* Ca2Ta2O7 (Fd-3m): r2SCAN (on a learned potential's structures, which DFT didn't relax again where its forces were small, with any size correction from that potential's own relaxations) Cu interstitial migration barrier 1.89 eV
* HfSr<sub>2</sub>GeO<sub>6</sub> (I4/m), ion: Cu, by: interstitial, directions: 1: r2SCAN (on a learned potential's structures, which DFT didn't relax again where its forces were small, with any size correction from that potential's own relaxations) Cu interstitial migration barrier 1.29 eV
* CaCrO4 (I41/a), ion: Cu, by: interstitial, directions: 1: r2SCAN (on a learned potential's structures, which DFT didn't relax again where its forces were small, with any size correction from that potential's own relaxations) Cu interstitial migration barrier 1.07 eV
* Ni<sub>2</sub>Y<sub>2</sub>O<sub>7</sub> (Fd-3m), ion: Cu, by: interstitial, directions: 1: r2SCAN (on a learned potential's structures, which DFT didn't relax again where its forces were small, with any size correction from that potential's own relaxations) Cu interstitial migration barrier 2.90 eV
* Ta<sub>2</sub>Ti<sub>2</sub>Ca<sub>3</sub>N<sub>8</sub> (C2/m), ion: Cu, by: interstitial, directions: 1: r2SCAN (on a learned potential's structures, which DFT didn't relax again where its forces were small, with any size correction from that potential's own relaxations) Cu interstitial migration barrier 4.81 eV
* Y2Pd2O7 (Fd-3m), ion: Cu, by: interstitial, directions: 1: r2SCAN (on a learned potential's structures, which DFT didn't relax again where its forces were small, with any size correction from that potential's own relaxations) Cu interstitial migration barrier 2.13 eV
* SrTe<sub>3</sub>O<sub>8</sub> (P4<sub>2</sub>/m): r2SCAN (on a learned potential's structures, which DFT didn't relax again where its forces were small, with any size correction from that potential's own relaxations) Cu interstitial migration barrier 0.50 eV
* Ba5Nb4O15 (P-3m1), ion: Cu, by: interstitial, directions: 1: r2SCAN (on a learned potential's structures, which DFT didn't relax again where its forces were small, with any size correction from that potential's own relaxations) Cu interstitial migration barrier 1.46 eV
* La<sub>3</sub>WO<sub>9</sub>B (P6<sub>3</sub>), ion: Cu, by: interstitial, directions: 1: r2SCAN (on a learned potential's structures, which DFT didn't relax again where its forces were small, with any size correction from that potential's own relaxations) Cu interstitial migration barrier 0.98 eV
* Ba<sub>3</sub>Te<sub>2</sub>O<sub>9</sub> (P6<sub>3</sub>/mmc), ion: Cu, by: interstitial, directions: 1: r2SCAN (on a learned potential's structures, which DFT didn't relax again where its forces were small, with any size correction from that potential's own relaxations) Cu interstitial migration barrier 1.29 eV
* Sc<sub>2</sub>Ni<sub>2</sub>O<sub>7</sub> (Fd-3m), ion: Cu, by: interstitial, directions: 1: r2SCAN (on a learned potential's structures, which DFT didn't relax again where its forces were small, with any size correction from that potential's own relaxations) Cu interstitial migration barrier 2.20 eV
* BeSr<sub>2</sub>Ge<sub>2</sub>O<sub>7</sub> (P-42<sub>1</sub>m), ion: Cu, by: interstitial, directions: 1: r2SCAN (on a learned potential's structures, which DFT didn't relax again where its forces were small, with any size correction from that potential's own relaxations) Cu interstitial migration barrier 1.82 eV